- reaction AlH3(N(CH3)3)* → AlH3* + N(CH3)3* on Al/Rh-terminated RhAl(110) precovered with 15.8 Al per nm², periodic surface cell of 1.01 square nanometres: rev-vdW-DF2 (remark: the barrier may be too high, as the path starts above the reactants' lowest state; the surface itself rearranges) TS Al···N distance (bond cleavage) 3.40 Å, imaginary frequency of the transition state (magnitude, rigid slab) 33 cm^-1, E_ZPE(TS) − E_ZPE(IS) -0.06 eV
- surface step Al(N(CH3)2)F* → AlF* + N(CH3)2* on ZrAl3(110) (D023 structure, Al-terminated): rev-vdW-DF2 TS Al···N distance (bond cleavage) 2.98 Å, imaginary frequency of the transition state (magnitude, rigid slab) 138 cm^-1, Q_ads^TS (Bader, net) -0.93 e, E_ZPE(TS) − E_ZPE(IS) -0.04 eV